Within MACE-MPA-0 (machine-learned potential), Hg6Zn3TeS5Se3 in Cm (widely separated impurity pair) is found to have a pair interaction energy (negative = attractive) of -0.183 eV.